When TiTa₅Nb₂ in I4/mmm is calculated with WC, the mean density of states in a window of roughly ±0.4 eV centred on E_F is 1.437 states/eV per atom.